Simulation summary

- single Mn atom on freestanding 1H-NbS2 monolayer with one S vacancy in the top S layer: r2SCAN+rVV10 on rev-vdW-DF2 geometries (remark: this method missed its lab check; noisy, as this method makes the sheet falsely magnetic) Eb at the lowest-energy site, relative to the free atom (positive = bound) 3.45 eV, saddle-point energy for permeation relative to the free atom -0.77 eV, energy at the most stable site relative to an adatom on the pristine sheet 0.27 eV, relative energy of the pass-through transition state (zero: adatom on pristine sheet) 2.94 eV
- HfN (space group Fm-3m), random substitution of hafnium by tungsten, concentration 6% on the hafnium sublattice, 2.9 per 100 sites overall: GGA-PBEsol minimum W–W nearest-neighbor distance 3.28 angstrom, minimum interatomic distance r_min for W-Hf pairs 2.97 angstrom, minimum interatomic distance r_min for W-N pairs 2.19 angstrom, minimum Hf–Hf nearest-neighbor distance 3.08 angstrom, minimum interatomic distance r_min for Hf-N pairs 2.18 angstrom, minimum N–N nearest-neighbor distance 3.01 angstrom
- bare TiN(100) surface, reaction Mo(PhEt)2 → C16H19Mo* + H* (by C-H scission, on the surface's metal atoms; Mo(PhEt)2 = bis(ethylbenzene)molybdenum) at a full inhibitor layer of butylphosphonic acid (bound by BuPO3H2 → PC4H10O3* + ½ H2; 5.6 per nm²), 10 Pa gas pressure, 1.78 nm² cell: transition-state theory on rev-vdW-DF2//r2SCAN+rVV10 (remark: not checked against measurements; a surface atom is drawn up, over an unknown barrier; from a constrained structure, not a true saddle; its electronic state is in doubt; the final products' energy is unknown; with estimated vibrations) base-10 logarithm of the per-site net rate in s⁻¹ at 150 °C, assuming no competing reactions -99.7, base-10 logarithm of the per-site net rate in s⁻¹ at 250 °C, assuming no competing reactions -81.0, base-10 logarithm of the per-site net rate in s⁻¹ at 350 °C, assuming no competing reactions -68.3
- an O vacancy with 2 N in place of 2 O beside it near the interface of amorphous SiO2 on amorphous InGaZnO4 (model 2), 3.2 Å into the amorphous InGaZnO4 from interface 1: HSE06 (remark: one site in one model; the defect moves or rebonds away from this site) spin-only total magnetic moment of the supercell, charge state +3 1 Bohr magnetons, Hirshfeld spin on the main spin-bearing atom, N, q = +3 0.51 Bohr magnetons
- the aqueous oxidation of the Si-H bond of Si(OSiH3)(SiH3)(OH)-H (a cluster model of silicon with oxygen) by H2O2, 3 further explicit waters, etchant at 1 mol/L, multistep oxidation: PBE0-D3(BJ)/SMD//B3LYP-D4 (remark: this method missed its lab check; the change with temperature is unreliable) log10 k (Eyring, per bond, k in s⁻¹, 80 °C, 1 M etchant) -2.8
- Cl* on clean β-Si3N4(0001), at an adsorbate coverage of 0.67 per square nanometre: ωB97M-V//r2SCAN+rVV10 (remark: not checked against measurements; the surface is metastable, as it has a lower form) energy of adsorption, negative when adsorption is favorable -2.92 eV, adsorption energy relative to ½ Cl2 -1.67 eV
- clean W(110), reaction triazole → C2H3N3* (with its ring open; triazole = 1,2,4-triazole), 1.13 nm² periodic slab model: optB88-vdW//r2SCAN+rVV10 (remark: not checked against measurements) ΔE_rxn (separated reactants → adsorbed products, surface annealed) -4.44 eV
- H adatom on Rh(111) already carrying 11.9 F atoms/nm², periodic surface cell of 1.01 square nanometres: r2SCAN+rVV10//rev-vdW-DF2 (remark: the same calculation in rev-vdW-DF2 missed its lab check on clean surfaces; the slab's lower magnetic state isn't used) formation energy w.r.t. H2 gas 0.06 eV, shift in adsorption energy vs. the clean surface (positive if weaker) 0.70 eV
- amorphous InGaZnO4, In atom (bonded to 6 O; 3.43 Å from the defect) at interstitial H (charge -1; as H on metal; nearest metals Ga at 1.8 Å, In at 2.0 Å, Zn at 2.3 Å, Ga at 2.9 Å and In at 3.2 Å): r²SCAN (remark: not checked against measurements; a learned potential made the glass; usually not the lowest form at this charge; includes a lasting rearrangement of the glass; without the cell's charged background, about 0.2 eV higher per unit of positive charge; with the core hole its sign may differ) initial-state In 1s core-level binding energy shift relative to the In average in the defect-free film -0.06 eV, initial-state In 1s core-level binding energy shift relative to the same atom in the defect-free structure -0.09 eV
- Al8Mo3 (space group C2/m), exact stoichiometry, axes chosen so that β = 101°: r2SCAN + transition-state theory with r2SCAN vibrations (remark: this method missed its lab check on diffusion in compounds; a lower path may exist) activation energy for net-transport (non-tracer) diffusion of Mo along the c axis at 300 °C 5.28 eV, log₁₀(Dc / cm² s⁻¹) for net Mo transport at 100 °C (non-tracer) -71.8, log₁₀(Dc / cm² s⁻¹) for net Mo transport at 300 °C (non-tracer) -47.0, log₁₀(Dc / cm² s⁻¹) for net Mo transport at 400 °C (non-tracer) -40.1, pre-exponential factor of the net-transport (non-tracer) diffusion coefficient of Mo along the c axis 0.3 cm²/s, activation volume ΔV* of the net-transport diffusion coefficient of Mo along c (not the tracer coefficient) 1.48 atomic volumes
- gas-phase dissociation n-C3F7 → C3F6 + F, parent molecule: heptafluoropropyl radical: PBE0-D3(BJ)//ωB97X-D3(BJ) (remark: not checked against measurements) 0 K bond dissociation energy 2.55 eV
- ZnO (P63mc) at a doping level of 1.2×10²¹ cm⁻³ (2.78% substitution of Zn by In), periodically repeated neutral dopants, lattice constants fixed at the undoped r2SCAN values, no SOC: r²SCAN (remark: the same calculation in HSE06 missed its lab check) Fermi level with the valence band maximum set to zero 2.292 eV, upward shift of the absorption onset energy 1.197 eV, m*_opt (electrons) 0.480 m_e, unscreened plasma energy ħω_p 1.84 eV
- Zr(OMe)4 adsorbed on hydroxylated α-Al2O3(0001), with 15.3 bridging OH per nm², molecularly adsorbed at 0.73 per nm²: r2SCAN+rVV10 E_def,surf 1.20 eV, adsorbate distortion energy 1.84 eV, interaction energy between the distorted adsorbate and distorted surface -4.99 eV, Ec^nl contribution to E_ads -0.65 eV
- NbP (space group I41md): PBEsol + non-self-consistent spin-orbit coupling on rescaled r2SCAN geometries (remark: not checked against measurements) area-normalised bulk conductance in the ballistic limit ([001] direction, 300 K) 0.0249 ×10¹⁵ S/m²
- the gas-phase dissociative ionization e⁻ + nBuSH → nPr + CH2SH⁺ + 2 e⁻, parent molecule: 1-butanethiol: r2SCAN-D4//ωB97X-D3(BJ) (remark: not checked against measurements) thermochemical reaction threshold ΔE(0 K) 10.83 eV
- InN (0001) surface, 2×2, In adatoms, otherwise adsorbate-free, neutral O atom on N's site, 1.30 nm² simulation cell: r2SCAN+rVV10 (remark: the polar slab has an unscreened field) Bader charge of the O atom (in the second atomic layer) -1.31 e, Bader charge of the O atom (in the fourth atomic layer) -1.31 e, Bader charge of the O atom (in the sixth atomic layer) -1.31 e
- SiFI2* → SiFI* + I* on the Si-terminated tetragonal MoSi2(112) surface: harmonic transition-state theory on rev-vdW-DF2 (remark: this method missed its lab check on barriers) log10(kf/s⁻¹) at 200 °C 12.0, log10(kf/s⁻¹) at 300 °C 12.1, log10(kf/s⁻¹) at 400 °C 12.2, 300 °C reverse rate constant per site at unit coverages, log10(k/s⁻¹) 9.5
- bare Ti(0001), etch step CF4(g) → CF3 (on 3 Ti) + F (on 3 Ti) (CF4 breaking its C-F bond), 1.19 nm² cell: transition-state theory on r2SCAN+rVV10 (remark: not checked against measurements; r2SCAN+rVV10's magnetism here may be an artefact) log10 r (r in s⁻¹ per free site) from the gas phase at 1 Torr, 25 °C -8.1, log10 r (r in s⁻¹ per free site) from the gas phase at 1 Torr, 250 °C -3.1, log10 r (r in s⁻¹ per free site) from the gas phase at 1 Torr, 600 °C -0.2, log10 of the rate coefficient in s⁻¹ for crossing the activation barrier from the adsorbed state, 25 °C -0.4, log10 of the rate coefficient in s⁻¹ for crossing the activation barrier from the adsorbed state, 250 °C 5.2
- tetragonal perovskite PbTiO3, Ru_i defect: DD-RSH-CAM minimum Ru–O interatomic distance in charge state +4 1.89 angstrom, minimum Ru–O interatomic distance in charge state +3 1.90 angstrom, minimum Ru–O interatomic distance in charge state +2 1.99 angstrom, minimum Ru–O interatomic distance in charge state +1 2.05 angstrom, minimum Ru–O interatomic distance in charge state 0 2.06 angstrom
- Ag on the Al site at the Σ5 (210)[001] symmetric tilt grain boundary of L1_2 Al3Sc, with 2.68 solute atoms per square nanometre: r2SCAN + Landauer transport (remark: this method missed its lab check on pure metals' clean boundaries; may not be converged) increase in resistance-area product over the clean boundary 0.77 fΩ m², resistance-area product 2.30 fΩ m², mean electron reflectivity 57.0 %, Landauer conductance per unit area 0.2476 ×10¹⁵ S/m²
- the aqueous equilibrium [Fe(NO3)(H2O)5]²⁺ ⇌ [Fe(NO3)(OH)(H2O)4]⁺ + H⁺, ligand, in any protonation state: nitrate: ωB97M-V/SMD//B3LYP-D4 with 12 explicit outer waters (remark: this method missed its lab check; the method's mean absolute error on like measurements is 1.6 log units) acid dissociation constant (pKa) at 25 °C 2.2, standard Gibbs free energy of reaction at 25 °C 12.4 kJ mol⁻¹
- isolated Na⁰–Ar⁰ atom pair, in the lowest electronic state located: scalar-relativistic r2SCAN ΔE from the lowest to the next-lowest electronic configuration found at R = 0.125 Å 0.68 eV, ΔE from the lowest to the next-lowest electronic configuration found at R = 0.2 Å 0.98 eV, ΔE from the lowest to the next-lowest electronic configuration found at R = 0.25 Å 0.61 eV, ΔE from the lowest to the next-lowest electronic configuration found at R = 0.35 Å 0.38 eV, ΔE from the lowest to the next-lowest electronic configuration found at R = 0.45 Å 0.40 eV, ΔE from the lowest to the next-lowest electronic configuration found at R = 0.5 Å 0.53 eV
- AlN(10-10) passivated with one NH2 group on every outermost Al and one H atom on every outermost N, band of the torsion of NH2 bonded to Al (mixed with the rock of NH2 bonded to Al; wag of NH2 bonded to Al; one mode per cell), slab model with a cell area of 0.9 nm²: rev-vdW-DF2 (remark: not checked against measurements) IR band intensity per simulation cell (electric field along the surface normal) 14 km/mol
- the reaction CNH2* → NH2* + C* on Si-terminated ZrSi2(021) (axes c < a < b): r2SCAN+rVV10//rev-vdW-DF2 (remark: the same calculation in rev-vdW-DF2 missed its lab check) Ea from the adsorbed reactant 0.51 eV